First-principles data

r²SCAN+rVV10 gives a free-standing (100) film of 16 cation layers cut from tetragonal (P42/nmc) HfO2 (indexed on a 3.6 × 3.6 × 5.2 Å cell, bare) (remark: this method missed its lab check) a change from the bulk in the spacing between cation layers 1 and 2 (counted from the surface, mean of both faces) of -33.3 %, a change from the bulk in the spacing between cation layers 2 and 3 (counted from the surface, mean of both faces) of 34.7 %, a change from the bulk in the spacing between cation layers 3 and 4 (counted from the surface, mean of both faces) of -20.2 %, a change from the bulk in the spacing between cation layers 4 and 5 (counted from the surface, mean of both faces) of 17.4 %, a change from the bulk in the spacing between cation layers 5 and 6 (counted from the surface, mean of both faces) of -10.2 % and a change from the bulk in the spacing between cation layers 6 and 7 (counted from the surface, mean of both faces) of 7.7 %.